Simulation summary

According to r²SCAN+rVV10, a freestanding Hf₀.₅Zr₀.₅O₂ membrane with (100) faces and 4 cation layers, derived from the centrosymmetric Pbcn polymorph (Miller indices referred to a 4.9 × 5.7 × 5.2 Å cell, alternating Hf and Zr planes, clean surface) (remark: not checked against measurements) has a surface energy (mean of both faces) of 2.3 J/m2, an energy relative to the bulk monoclinic (P21/c) phase of 1174.1 meV per cation, an energy of the crystal that it was cut from relative to the bulk monoclinic (P21/c) phase of 131.9 meV per cation and a magnitude of the difference between its faces' vacuum levels of 0.00 eV.

At the LDA on r²SCAN+rVV10 geometries level, an unsupported (110) nanosheet comprising 8 cationic layers of t-HfO₂ (P42/nmc) (indexing cell: 3.6 × 3.6 × 5.2 Å, adsorbates: none) (remark: not checked against measurements; it may have no barrier to the lower form; only metastable) shows a surface energy (mean of both faces) of 2.1 J/m2, an energy relative to the bulk monoclinic (P21/c) phase of 550.1 meV per cation and a magnitude of the difference between its faces' vacuum levels of 0.01 eV.

According to PBEsol on r²SCAN+rVV10 geometries, a free-standing ZrO₂ slab (parent phase: polar orthorhombic Pca21, orientation: (001), cation layers: 6) (polar axis along c, under -3% biaxial strain, 1 OH⁻ adsorbed on the positive surface and 1 H⁺ on the negative surface per 25 Å² cell) (remark: not checked against measurements) has a surface energy (mean of both faces, relative to the equally strained crystal and free H2O at 0 K) of 1.1 J/m2, an energy relative to the bulk monoclinic (P21/c) phase without strain and free H2O at 0 K of 426.2 meV per cation and an energy of the equally strained crystal that it was cut from relative to the bulk monoclinic (P21/c) phase without strain of 126.6 meV per cation.